Simulation summary

When Li2PbGeS3Se (Cmm2) (Cm order with 44% unlike pairs) is calculated with WC (remark: doubtful: it includes the strain energy of another functional's geometry), the ΔH_f is -0.88 eV/atom.

When ScIrCo2 (P4/mmm) is calculated with LAK (remark: doubtful: a missing or small moment may come from starting with too little spin, or none), the DOS near E_F (about ±0.2 eV) is 1.235 states/eV per atom and the mean Fermi speed is 2.930 10⁵ m/s.